Task: estimate the r2SCAN result for IrAsSe (P213).
Answer: ΔHf -0.61 eV/atom

Task: estimate the MS1 result for Cs4AgAuPAs (Cm).
Answer: ΔHf -0.45 eV/atom

Task: estimate the TPSS result for Cu₄AuZr (F4̄3m) (remark: doubtful: it includes the strain energy of another functional's geometry).
Answer: ΔHf -0.28 eV/atom

Task: estimate the HSE06 result for Mn₂LaSbAs (Cmcm) (remark: doubtful).
Answer: ΔHf -0.75 eV/atom

Q: What does PET-MAD-S 1.6 (machine-learned potential) give for Al₅P₂AsSb₂ (R3m)?
A: The ΔHf is -0.45 eV/atom.

Q: What does HSE06 give for PtNbGe (P6₃mc)?
A: The ΔHf is -0.59 eV/atom.

Task: estimate the vdW-DF-cx result for InTi₃B₄ (Pmmm) (remark: doubtful: it includes the strain energy of another functional's geometry).
Answer: ΔHf -0.81 eV/atom

Task: estimate the MACE-MPA-0+D3(BJ) (machine-learned potential) result for Sc₂AsPS₈ (P1).
Answer: ΔHf -0.96 eV/atom

Task: estimate the PET-OMAD-S (machine-learned potential) result for SnSc₂Mg (P4/mmm).
Answer: ΔHf -0.47 eV/atom

Q: What does r²SCAN+D3(BJ)+SOC give for CuPtW (P4/nmm)?
A: The ΔHf is -0.14 eV/atom.

Task: estimate the r²SCAN+SOC result for ZnV₄C₂Sb (P6̄m2).
Answer: ΔHf -0.36 eV/atom

Q: What does HSE06 give for AlBaNaH₆ (F4̄3m) (remark: doubtful: it includes the strain energy of another functional's geometry)?
A: The ΔHf is -0.36 eV/atom.

Q: What does PBEsol give for MnK₂Cl₄Br₂ (I4/mmm)?
A: The ΔHf is -1.41 eV/atom.

Task: estimate the PBEsol result for Hf2SnC MAX phase (P63/mmc).
Answer: ΔHf -0.85 eV/atom

Task: estimate the PET-OMat-S (machine-learned potential) result for Ni₂RuCa₂ (Immm).
Answer: ΔHf -0.07 eV/atom

Q: What does rev-vdW-DF2 give for Ru2AlSi (Fm-3m)?
A: The ΔHf is -0.62 eV/atom.

Task: estimate the MS0 result for PtTiS₃Se (P3m1) (remark: doubtful: it includes the strain energy of another functional's geometry).
Answer: ΔHf -0.89 eV/atom

Q: What does BLYP give for Ga4Cd (C2/m) (remark: doubtful: it relaxed to a cell whose proportions differ from the given one's by over 8%)?
A: The ΔHf is 0.03 eV/atom.

Q: What does r2SCAN give for Ni₃FeCo₄ (Im3̄m)?
A: The ΔHf is 0.04 eV/atom.

Q: What does SCAN give for InAu₂PdCo (P3m1) (remark: not the ground state; doubtful: it includes the strain energy of another functional's geometry)?
A: The ΔHf is -0.15 eV/atom.

Task: estimate the PET-OMat-S+D3(BJ) (machine-learned potential) result for GaInSc₅N₇ (R3m).
Answer: ΔHf -1.51 eV/atom

Task: estimate the MACE-MPA-0 (machine-learned potential) result for Y2Ir3Zn (R-3m).
Answer: ΔHf -0.72 eV/atom

Q: What does PBEsol give for Na3Au3H4F2 (Cm)?
A: The ΔHf is -0.72 eV/atom.

Q: What does RPA@r²SCAN give for OsNbLiGe (F4̄3m)?
A: The ΔHf is -0.38 eV/atom.